Simulation summary

Task: estimate the HSE06 result for v(Al) in θ-Al2O3 (space group C2/m) (charge -2, spin 1/2, on the Al site with 4 O at a mean 1.77 Å, about Cs symmetry, nucleus: Al with 6 O at 1.85 to 2.02 Å, 1.9 Å from the atom with the most spin, mean of 2 alike) (remark: the isotropic part lacks core polarization).
Answer: principal ²⁷Al hyperfine coupling of smallest magnitude -21.9 MHz, intermediate-magnitude principal component of A(²⁷Al) -25.4 MHz and aluminum-27 A-tensor principal value with the largest magnitude -25.6 MHz

Q: What does HSE06 give for H(i) in wurtzite AlN (space group P63mc) (charge 0, spin 1/2, about C3v symmetry, nucleus: Al with 4 N at 1.89 to 1.90 Å, 2.45 Å from the atom with the most spin, mean of 3 alike) (remark: this charge is never the stable one; the isotropic part lacks core polarization)?
A: The principal ²⁷Al hyperfine coupling of smallest magnitude is 3.42 MHz, the intermediate-magnitude principal component of A(²⁷Al) is 3.51 MHz and the aluminum-27 A-tensor principal value with the largest magnitude is 6.54 MHz.